DFT results

r²SCAN gives the (130) surface of Ti4SiN2 in Cmcm a surface energy of 1.69 J/m2.
r²SCAN gives the (010) surface of Sc3Zr2N4 in C2/m a surface energy of 1.46 J/m2.
r²SCAN gives GaIn2Cu3Se6(001) in #5 a surface energy of 0.41 J/m2.
r2SCAN+rVV10 predicts that Pd5Te2(010) in #12 has a surface energy of 0.96 J/m2.